Computed values

Task: estimate the transition-state theory with Eckart tunneling on PBE0-D3(BJ)//ωB97X-D3(BJ) result for the homogeneous gas-phase protolytic reaction between B(CH3)2(OCH3) and CH3OH producing B(CH3)(OCH3)2 and CH4 (remark: the same calculation in ωB97M-V missed its lab check on rates).
Answer: log10 k_HPL at 100 °C (k in cm³/molecule/s) -29.8, log10 k_HPL at 200 °C (k in cm³/molecule/s) -26.8, log10 k_HPL at 300 °C (k in cm³/molecule/s) -24.7 and log10 k_HPL at 400 °C (k in cm³/molecule/s) -23.2

Task: estimate the G0W0@ωB97X-D3(BJ)//ωB97X-D3(BJ) result for gaseous SOCl2 (name: thionyl chloride) (remark: not checked against measurements).
Answer: EB of occupied level 10 (numbered from the HOMO, degenerate levels grouped) 21.5 eV, EB of occupied level 11 (numbered from the HOMO, degenerate levels grouped) 26.2 eV, EB of occupied level 12 (numbered from the HOMO, degenerate levels grouped) 27.5 eV and EB of occupied level 13 (numbered from the HOMO, degenerate levels grouped) 33.8 eV

Q: What does RPBE on r²SCAN+rVV10 geometries give for a shorted capacitor of wurtzite GaN (0001) between N-ended VN(111) electrodes (8 cation planes thick, rock-salt VN strained to fit the film, abrupt single-domain model) (remark: the same calculation in HSE06 missed its lab check; an electrode reconstructed; sensitive to spin; in GaN, electron barriers came out too high and hole barriers too low)?
A: The electron barrier Φe at the interface with negative bound polarization charge is 0.70 eV, the electron Schottky barrier height with polarization pointing toward the interface is 0.95 eV, the hole barrier height for polarization directed away from the interface is 1.33 eV and the hole Schottky barrier height with polarization pointing toward the interface is 1.07 eV.

Task: estimate the HSE06 ΔSCF on r²SCAN+rVV10 geometries result for a C atom (in C11H19O2; bonded to 4 C; one of 2 alike) of reacted 2,2,6,6-tetramethyl-3,5-heptanedione (enol) (split into C11H19O2 (on Cu) and H (on O)) on pristine Cu2O(111) (coverage 0.81 per nm²) (remark: its lab check passed, but had no case like this; another termination may be more stable; the surface is metastable, as it has a lower form; includes a rearrangement of the slab; other products may be lower).
Answer: C 1s BE (vs. E_vac of the adsorbate-free surface, one-point calibration to experiment) 290.74 eV

Q: What does r2SCAN give for a Zn atom (bonded to 5 O at 1.95 to 2.22 Å) in amorphous phase of In-Ga-Zn-O with 3:1:1 cation stoichiometry (defect-free, quenched sample 7) (remark: such values missed their lab check; a learned potential made the glass; the sign means little, as η is near 1)?
A: The C_Q(⁶⁷Zn) is -16.9 MHz and the electric field gradient asymmetry parameter is 0.92.

Task: estimate the DD-PBE0 on HSE06 geometries result for a defect pair of O on the P site and N on the P site in zincblende GaP [No. 216] (charge 0, spin 1/2, about Cs symmetry, nucleus: Ga with 4 P at 2.36 Å, 3.89 Å from the atom with the most spin, mean of 2 alike).
Answer: N↑ − N↓ in the atom's Voronoi cell 0.019 electrons

Task: estimate the PBEsol result for Co substituted for Si at the (211) twin boundary of C11b-type WSi2 (one solute atom per 0.85 nm²) (remark: not checked against measurements).
Answer: ΔW_sep per solute atom (Rice-Wang), as-cleaved solute site, negative for embrittlement 2.64 eV

Q: What does rev-vdW-DF2 give for an ordered monolayer of the amine C6H7N (R-NH2 → RNH2*, R = phenyl) on hexagonal La2O3, clean (0001) surface (remark: not checked against measurements; a small difference, which magnifies errors)?
A: The differential reaction energy per molecule from 2.99 to 3.74 molecules/nm² (negative = favorable) is -1.0 eV and the differential reaction energy per molecule from 3.74 to 4.99 molecules/nm² (negative = favorable) is -0.2 eV.

Task: estimate the HSE06 ΔSCF on r²SCAN+rVV10 geometries result for a surface O atom (bonded to H and Al; accepting an H bond from N, donating an H bond to O; level with the adsorbate-free surface's top heavy atom) beside reacted HNMe2 (turned into C2H8N (with H from the slab, with no bond to the surface)) on OH-terminated AlN(0001) with H2O replacing OH on one in four of the top Al atoms (coverage 1.00 per nm²) (remark: its lab check passed, but had no case like this; the slab has an unscreened polarization field; the surface is metastable, as it has a lower form; the slab's own field lowers the top's lines by roughly 0.55 eV against the substrate's; other products may be lower).
Answer: O 1s BE (vs. E_vac of the adsorbate-free surface, one-point calibration to experiment) 536.01 eV

Q: What does RPBE//r²SCAN+rVV10 give for a neutral Al atom on Ge's site in Ge(001)-2x1:Cl (1.28 nm² cell) (remark: r2SCAN+rVV10 missed its lab check)?
A: The ΔE(9→top), negative when favorable is -0.78 eV, the E_seg, 9th → 2nd layer (negative if favorable) is 0.11 eV, the segregation energy from the ninth to the third atomic layer (between the dimer rows), negative if favourable is -0.16 eV, the ΔE_seg (L9 → L3, sub-dimer-row site), <0 favourable is 0.20 eV, the segregation energy from the ninth to the fourth atomic layer (between the dimer rows), negative if favourable is -0.08 eV and the segregation energy from the ninth to the fourth atomic layer (under a dimer row), negative if favourable is 0.10 eV.

Q: What does HSE06 give for a defect pair of Sn on the Si site and Hf on the Si site in quartz (SiO2) [No. 154] (charge +1, spin 1/2, about C1 symmetry, nucleus: Si with 4 O at 1.59 to 1.63 Å, 3.71 Å from the atom with the most spin, mean of 2 alike) (remark: the isotropic part lacks core polarization)?
A: The weakest principal silicon-29 hyperfine coupling is 0.80 MHz, the median-magnitude eigenvalue of A(²⁹Si) is 1.84 MHz and the ²⁹Si HF tensor principal value Aii (largest in magnitude) is 2.04 MHz.

Task: estimate the HSE06 on r²SCAN geometries result for a Zn atom (bonded to 4 O; 3.43 Å from the defect) at an O vacancy (charge 0; the missing O was bonded to 3 Ga; nearest metals Ga at 1.3 Å, Ga at 1.8 Å, Ga at 2.9 Å, Zn at 3.4 Å and Ga at 3.5 Å) in amorphous ternary oxide containing gallium and zinc in a mole ratio of 2 to 1 (remark: such values missed their lab check; a learned potential made the glass; includes a lasting rearrangement of the glass).
Answer: C_Q(⁶⁷Zn) 28.3 MHz

Task: estimate the r2SCAN result for S on N's site next to a vacancy of Ga in wurtzite GaN [P63mc] (charge +1, C3v symmetry, atom: the defect's S, with 3 Ga as neighbours) (remark: the ground state's spin is unsure).
Answer: on-site IFC along the stiffest principal axis (rest of the lattice fixed) 12.8 eV/Å², middle eigenvalue of the on-site force-constant matrix with all other atoms held fixed 12.7 eV/Å² and smallest eigenvalue of the on-site force-constant matrix with all other atoms held fixed 8.11 eV/Å²

Task: estimate the HSE06-D3(BJ)//r²SCAN+rVV10 result for the reaction Hf* + 4 F* + 3 SiCl4(g) → Hf vacancy + HfFCl3(g) + 3 SiFCl3(g) at a top Hf atom (originally bonded to 6 F; already out on the surface, 6.3 Å from its lattice site) on fluorinated m-HfO2(-111), F areal density 18.3 × 10¹⁴ cm⁻² (in a rebuilt form of the surface, 1.31 nm² cell) (remark: r2SCAN+rVV10 missed its lab check on which materials etch; the surface has many rebuilt forms, and lower ones may exist; the surface is metastable, as it has a lower form).
Answer: net reaction energy per atom removed 1.53 eV

Task: estimate the r²SCAN on r²SCAN+rVV10 geometries result for a C atom (bonded to H, 2 C and La; one of 15 alike) of intact adsorbed LaCp3 on hydroxyl-terminated α-Al2O3(0001) at a bridging OH coverage of 15.3 nm⁻² (coverage 0.73 per nm²) (remark: less sure, as electrons probably drifted into a level that the hole pulls down).
Answer: Bader charge on C in the core-hole state, including the charge of the hole -1.27 e and increase in the adsorbate's Bader electron population with the core hole (an overestimate of the charge transfer) 0.07

Task: estimate the r2SCAN result for Nb in the symmetric tilt Σ3(112)/[1-10] GB of fcc Ir (most stable site, one solute atom per 0.72 nm²).
Answer: distance between the niobium solute and its closest iridium neighbor 2.65 Å, atoms-in-molecules (AIM) charge of the Nb solute atom 1.64 e and Nb solute Voronoi volume 15.8 Å3

Task: estimate the RPBE on r²SCAN geometries result for a neutral Al vacancy in Al3Ni2 [No. 164] (remark: not checked against measurements).
Answer: formation energy referenced to bulk Al 2.77 eV

Task: estimate the HSE06 on r²SCAN geometries result for an interstitial Cr atom in amorphous hydrogenated silicon carbonitride, a-SiCN:H, containing 39 at.% H (Fermi level at mid-gap) (remark: not checked against measurements; the glass is a bond-switching model; no lower charge was tried).
Answer: energetically favoured charge state 0.00 e

Q: What does r2SCAN give for ZrO2 (polar orthorhombic, No. 29) doped with Y and Mo on 6.25% and 3.12% of the cation sites respectively (stress-free, one quasi-random Zr29Y2MoO64 cell) (remark: not checked against measurements)?
A: The VRH bulk modulus is 174 GPa and the shear modulus (Voigt–Reuss–Hill average) is 98 GPa.

Q: What does HSE06 give for La on Hf's site next to P on Si's site in HfSiO4 [I41/amd] (charge -1, spin 1/2, about C1 symmetry, nucleus: O with 1 P at 1.67 Å and 2 Hf at 2.07 to 2.21 Å, 1.67 Å from the atom with the most spin) (remark: this charge is never the stable one)?
A: The l = 1 component of the spin population in the atom's PAW sphere is 0.120 electrons.

Task: estimate the HSE06 + one-dimensional multiphonon theory result for Pd on the In site in zincblende InP (net spin 2 μB at charge -1 and 1 μB at charge -2) (remark: the spin is unsure; other routes probably dominate; such values missed their lab check badly, and real capture can be far faster).
Answer: direct multiphonon electron capture cross-section at 300 K, charge state -1 3.1e-20 cm², direct multiphonon electron capture cross-section at 150 K, charge state -1 2.8e-20 cm², direct multiphonon electron capture cross-section at 450 K, charge state -1 3e-20 cm², electron capture coefficient Cn at 300 K by direct multiphonon capture, initial charge state -1 1.3e-12 cm³/s and thermal activation energy of σn near 300 K, electron capture at q = -1 0.00 eV

Task: estimate the G0W0@ωB97X-D3(BJ)//ωB97X-D3(BJ) result for gaseous SnMe3(GeH3) (name: (germyl)trimethyltin) (remark: not checked against measurements).
Answer: EB of occupied level 8 (numbered from the HOMO, degenerate levels grouped) 21.9 eV and EB of occupied level 9 (numbered from the HOMO, degenerate levels grouped) 22.4 eV

Q: What does ωB97M-V//ωB97X-D3(BJ) give for the gas-phase oxidative addition Cu(hfac) + N2H4 → Cu(hfac)(NH2)2 (hfac: hexafluoroacetylacetonate) (remark: this method missed its lab check on activation energies; spin-contaminated)?
A: The ΔH‡(298 K) relative to separated reactants on the singlet surface is 33.9 kJ mol⁻¹.

Task: estimate the r2SCAN result for Ta substituting for Al at the Σ5 (310)[001] symmetric tilt grain boundary in CsCl-type RhAl (substituting on the most compressed Al site, one solute atom per 0.84 nm²) (remark: not checked against measurements).
Answer: impurity segregation energy with respect to a substitutional lattice site in bulk RhAl (negative if bound) -0.77 eV

Task: estimate the rev-vdW-DF2 result for Hacac adsorbed on Co/Si-terminated CoSi2(110) (Hacac: acetylacetone (enol)) (remark: this method missed its lab check).
Answer: adsorption energy E_ads (negative = bound) -1.58 eV and formation energy (gas-phase references: CH4, H2O, H2) 3.72 eV

Q: What does PBE0-D3(BJ)//ωB97X-D3(BJ) give for the gas-phase dissociation Ti(OMe)4(NHMe2) → Ti(OMe)3(NHMe2) + OCH3 (remark: not checked against measurements)?
A: The bond dissociation energy at 0 K is 3.67 eV.

Q: What does PBE0-D3(BJ)/SMD//B3LYP-D4 give for the aqueous cleavage of the Si-C bond of SiH-CH2 at a corner of the cage Si4(CH2)6, whose other corners bear H (a cluster model of SiC) by water (3 further explicit waters, in pure water, associative path) (remark: this method missed its lab check; the change with temperature is unreliable)?
A: The log10 of the Eyring rate constant per bond (s⁻¹) in pure water at 80 °C is -20.3 and the log10 of the Eyring rate constant per bond (s⁻¹) in pure water at 160 °C is -15.5.

Q: What does r2SCAN give for a Zn atom (bonded to 4 O; 3.66 Å from the defect) at an O vacancy with two H 3.6 and 3.9 Å away (charge +2; as one H on metal and a hydroxyl; the missing O was bonded to 1 In and 3 Zn; the metals nearest to the vacant site are Zn at 1.7 Å, Zn at 2.2 Å, Zn at 2.2 Å, In at 2.5 Å and Zn at 3.0 Å) in amorphous phase of In-Ga-Zn-O with 2:1:3 cation stoichiometry (remark: such values missed their lab check; a learned potential made the glass)?
A: The C_Q(⁶⁷Zn) is 29.3 MHz and the electric field gradient asymmetry parameter is 0.73.

Q: What does harmonic transition-state theory on rev-vdW-DF2 give for CH3CH(CH3)OH(ads) → CH3CH(CH3)O(ads) + H(ads) on the Pt(111) surface (remark: this method missed its lab check on barriers)?
A: The log10 k_fwd (s⁻¹) at 200 °C is 5.4, the log10 k_fwd (s⁻¹) at 300 °C is 6.5, the log10 k_fwd (s⁻¹) at 400 °C is 7.4, the 300 °C reverse rate constant per site at unit coverages, log10(k/s⁻¹) is 9.3 and the log10 of the probability of reaction per surface impingement from the gas at 300 °C is -3.8.

Task: estimate the LAK on r²SCAN geometries result for an O atom (bonded to 3 In; 3.09 Å from the defect) at an O vacancy holding two H (charge +2; as one H on metal and a hydroxyl; the missing O was bonded to 1 In and 2 Ga; nearest metals Ga at 1.9 Å, In at 2.2 Å, Ga at 2.5 Å, Ga at 2.8 Å and Ga at 3.6 Å) in amorphous ternary oxide containing indium and gallium in a mole ratio of 1 to 2 (remark: such values missed their lab check; a learned potential made the glass).
Answer: nuclear quadrupole coupling constant C_Q of ¹⁷O 4.55 MHz

Task: estimate the r2SCAN result for an In atom (bonded to 5 O; 3.54 Å from the defect) at interstitial H (charge +1; as a hydroxyl; nearest metals In at 2.5 Å, In at 2.5 Å, In at 2.8 Å, In at 3.0 Å and In at 3.1 Å) in amorphous ternary oxide containing indium and gallium in a mole ratio of 2 to 1 (remark: such values missed their lab check, which had only other elements; a learned potential made the glass).
Answer: ¹¹⁵In quadrupole coupling C_Q (eQV_zz/h) 248 MHz and electric field gradient asymmetry parameter 0.74

Q: What does B2GP-PLYP-D3(BJ)//ωB97X-D3(BJ) give for the gas-phase dissociation SbMe2(tBu) → SbMe(tBu) + CH3 (remark: not checked against measurements)?
A: The bond dissociation energy at 0 K is 2.46 eV.